Q: What does r2SCAN+U+V (U and V by linear response) give for AlReO2F4 [P4/mmm] (element: Re)?
A: The DFT+U+V bandgap Eg (r2SCAN functional) is 0.00 eV.